Compound & System & Theory & Remark & Phonon frequency at the scattering resonance [THz] \\
\hline
4H-SiC & Mg substitutional on C, 4H, Mg_C(k), q = 0, relaxed to an off-site Mg_i–V_C-like geometry & r2SCAN + T-matrix & not checked against measurements & 5.8 \\